## GeSi3C3Sn [P3m1]
LDA results
remark: doubtful: it includes the strain energy of another functional's geometry
formation energy: 0.0 eV/atom